Calculated properties

Ti10Ga3As3 in #189, Hf incorporated on the Ti sublattice (Hf_Ti) (next to 2 As, 3 Ga and 10 Ti), site fraction 1/20 by PBEsol -> substitution energy -0.09 eV
Y6NiSn2 in #189, Ge incorporated on the Sn sublattice (Ge_Sn), site fraction 1/6 by PBEsol -> substitution energy 0.10 eV
Cs2PdBi2 in #15, Rb incorporated on the Cs sublattice (Rb_Cs) (18-fold site), site fraction 1/12 by PBEsol -> substitution energy 0.18 eV
ScRh2Ni in P4/mmm, Cu substituting for Ni, 1 in 8 by PBEsol -> substitution energy 0.10 eV
WC-type WN, As incorporated on the N sublattice (As_N), site fraction 1/18 by r²SCAN (remark: doubtful) -> substitution energy 3.20 eV
TaP in #109, Br incorporated on the P sublattice (Br_P), site fraction 1/18 by r²SCAN+SOC (remark: doubtful: it includes the strain energy of another functional's geometry) -> substitution energy 3.14 eV
Ti4Cu2O in Fd-3m, Nb substituting for Cu, 1 in 8 by MACE-MPA-0 (machine-learned potential) -> substitution energy 1.14 eV
Ag2MnSnS4 in I-42m, Pb substituting for Sn, 1 in 4 by AM05 (remark: doubtful: it includes the strain energy of another functional's geometry) -> substitution energy 0.54 eV